DFT results

DFT-r2SCAN run on Ta11Mo5 [Pm, monoclinic], neutral Ta vacancy (site 5 of 8), supercell of 32 atoms, under tantalum-rich conditions finished: formation energy = 2.97 eV
DFT-r2SCAN run on Ta4VGe3 [C2/c], neutral Ge vacancy (next to 2 Ge and 8 Ta), 32-atom cell, from the pure elements finished: formation energy = 1.54 eV
DFT-PBEsol run on Mg5In2Ga [C2/m], neutral Mg interstitial, 32-atom cell, from the pure elements finished: formation energy = 0.89 eV
DFT-HSE06 run on CsSiTe3 [Cc, monoclinic], neutral Te vacancy (site 4 of 6), 40-atom cell, chemical potentials of the pure elements (remark: doubtful: it includes the strain energy of another functional's geometry) finished: formation energy = 1.35 eV